DFT results

When Ba2CdAs2 (Cmc2_1, No. 36) is calculated with r2SCAN+rVV10, the dE_g/dP is 55.1 meV/GPa, the computed bandgap volume deformation potential αV is -2.19 eV, the computed change in the smallest direct energy gap per unit volumetric strain is -2.19 eV and the inverse volume compressibility is 39.7 GPa.
When cesium hexafluoromanganate(IV) (Fm-3m, No. 225) is calculated with r2SCAN+U, the dE_g/dP is -53.0 meV/GPa, the computed bandgap volume deformation potential αV is 1.00 eV, the computed change in the smallest direct energy gap per unit volumetric strain is 0.21 eV, the d(log moment)/d(log volume) is 0.02 and the inverse volume compressibility is 18.8 GPa.
We ran r2SCAN+rVV10 on CsBrF (I4/mmm) and found that its dE_g/dP is 21.6 meV/GPa, its computed bandgap volume deformation potential αV is -0.49 eV, its computed change in the smallest direct energy gap per unit volumetric strain is -0.67 eV and its inverse volume compressibility is 22.5 GPa.
When La7YAl8O24 (Pm-3m) is calculated with r²SCAN, the dE_g/dP is 9.7 meV/GPa, the computed bandgap volume deformation potential αV is -2.07 eV and the inverse volume compressibility is 213 GPa.
When V2O3 (P-1) is calculated with r2SCAN+U, the dE_g/dP is -12.9 meV/GPa, the computed bandgap volume deformation potential αV is 2.45 eV, the computed change in the smallest direct energy gap per unit volumetric strain is 2.50 eV, the d(log moment)/d(log volume) is 0.36 and the inverse volume compressibility is 190 GPa. Experimentally, V2O3 (α-Al2O3 type (trigonal), R-3c) has a bulk modulus of 167.82 GPa (single crystal, 298 K, isothermal, Hill average, ultrasonic pulse).
We ran r²SCAN on Cu3VTe3S (R3m) and found that its dE_g/dP is -10.1 meV/GPa, its computed bandgap volume deformation potential αV is 0.38 eV, its computed change in the smallest direct energy gap per unit volumetric strain is -0.03 eV and its inverse volume compressibility is 37.6 GPa.
When Ba2GeTe2F2 (P-4m2, No. 115) is calculated with r2SCAN+rVV10, the dE_g/dP is -74.1 meV/GPa, the computed bandgap volume deformation potential αV is 3.12 eV, the computed change in the smallest direct energy gap per unit volumetric strain is 2.08 eV and the inverse volume compressibility is 42.2 GPa.
We ran r²SCAN on moganite (silicon dioxide) and found that its dE_g/dP is 134 meV/GPa, its computed bandgap volume deformation potential αV is -3.36 eV, its computed change in the smallest direct energy gap per unit volumetric strain is -2.03 eV and its inverse volume compressibility is 25.0 GPa. In the lab, SiO2 (amorphous, fused silica) shows a bulk modulus of 38 GPa.